{"compound": "orthorhombic Sr2Sb2O7", "space_group": "Imma", "method": "HSE06 hybrid DFT", "theoretical band gap [eV]": 3.3, "expt.": "band gap 3.86 eV"}
{"compound": "BGO (Bi4Ge3O12)", "method": "HSE06 hybrid DFT", "theoretical band gap [eV]": 5.0, "expt.": "band gap 4.1 eV (eulytite, 298 K, approximate)"}
{"compound": "monoclinic WGa15Ge4Sb8Te4", "space_group": "Cm", "method": "HSE06 hybrid DFT", "theoretical band gap [eV]": 0.4}
{"compound": "orthorhombic Na2AgSb", "space_group": "Cmcm", "method": "HSE06 hybrid DFT", "theoretical band gap [eV]": 1.1}